Simulation summary

Compound	Space group	Case	Theory	Remark	Result
trigonal BaSrIn4O8	P-31m	-	r2SCAN	-	CBM effective mass 0.30 m_e
ZnLuAlS4	I-4	-	PET-OMAD-S+D3(BJ) (machine-learned potential)	-	lowest optical-branch frequency at the BZ center (negative for an imaginary mode) 78.60 1/cm
rhombohedral Ba6Ni5O15	R32	-	PET-OMat-S (machine-learned potential)	-	volume per atom 14.4 Å3/atom
cubic LuAuPd4	F-43m	-	PET-OMat-S (machine-learned potential)	-	volume per atom 17.4 Å3/atom
Rh2Pt3	R-3m	-	PBEsol+DMFT	-	highest long-lived on-site d-electron moment in the paramagnetic (PM) phase 0.218 Bohr magnetons; maximum instantaneous local moment of a d shell 1.323 Bohr magnetons; ratio of the quasiparticle effective mass to the band mass 1.134
tetragonal Sr2HfNiO6	P4/mmm	P4/mmm-type order, 33% pairs of dissimilar atoms	PBEsol	doubtful	volume per atom 12.4 Å3/atom
ScNb2Al4	I4/mmm	-	OFR2	-	D(E) averaged from about 0.2 eV below to about 0.2 eV above EF 0.440 states/eV per atom
rhombohedral GaB4Sb3P2	R3m	-	PET-OMat-S (machine-learned potential)	-	volume per atom 17.9 Å3/atom
monoclinic FeCo2Pt4Ni	P2/m	-	r2SCAN	doubtful: it includes the strain energy of another functional's geometry	heat of formation -0.19 eV/atom
trigonal Be4Zn2Se5Te	P3m1	+1% (0001) biaxial strain	evGW0@r2SCAN	-	calculated band-gap energy 3.45 eV
trigonal V5Mo4	P-3m1	using the Nb5Mo4 cell parameters	r2SCAN	-	mean NN distance 2.740 angstrom; mean distance between the V site and its first-shell neighbors 2.959 angstrom
hexagonal Sr2AuCuP2	P-6m2	-	HSE06	doubtful	calculated band-gap energy 0.31 eV
cubic Zn3CdIr4Rh4Al4	P-43m	-	r2SCAN	-	calculated band-gap energy 0.00 eV
orthorhombic B4BiAsSb2	Amm2	+0.8% (001) biaxial strain	PBEsol	-	energy at which optical absorption first reaches 10 per micrometre 2.482 eV; reflectivity R(λ = 589 nm) 37.88 %; refractive index at a wavelength of 589 nm 4.198; extinction coefficient at 589 nm 0.099; refractive index at a wavelength of 193 nm 1.412; extinction coefficient at 193 nm 3.208
tetragonal ScPtAu2	P4/mmm	using the ScPtPd2 cell parameters	SevenNet-0 (machine-learned potential)	-	Voigt–Reuss–Hill shear modulus 38.73 GPa; Hill-averaged Young's modulus 109.7 GPa; second-order elastic constant C11 261.1 GPa; second-order elastic constant C12 209.2 GPa; second-order elastic constant C13 191.6 GPa; second-order elastic constant C33 271.2 GPa
cubic HfFeRhTl	F-43m	-	r2SCAN	-	volume per atom 16.1 Å3/atom
monoclinic Pb8S5SeTe2	P2/m	under uniaxial strain of +4.5% in the [001] direction, other dimensions fixed	PBEsol	-	calculated band-gap energy 0.00 eV
trigonal Si5C3Ge2	P3m1	-	PET-MAD-S 1.6 (machine-learned potential)	-	volume per atom 13.9 Å3/atom
monoclinic ordered In0.4Al0.6N	C2/m	+1% (001) biaxial strain	r2SCAN	-	volume per atom 10.2 Å3/atom
Ti4CoSe8	C2/m	-	HSE06	-	calculated band-gap energy 0.00 eV
NbWSe4	Cm	-	rev-vdW-DF2	-	volume per atom 21.0 Å3/atom
trigonal ScNb3C2P2	P3m1	ε_[1-100] = +0.5%, uniaxial	SG4	-	D(E) averaged from about 0.2 eV below to about 0.2 eV above EF 0.231 states/eV per atom
InFeIr2	P4/mmm	P4/mmm order with 33% unlike pairs	PBEsol	-	D(E) averaged from about 0.4 eV below to about 0.4 eV above EF 0.937 states/eV per atom; spin polarization ratio near the Fermi energy 2.88 %; largest local magnetic moment (spin contribution) 2.528 Bohr magnetons; energy relative to the Fm-3m ordering -75.09 meV/atom
C18H10Cl2Sb2O4	P21/c	-	HSE06+D3(BJ)	-	volume per atom 11.7 Å3/atom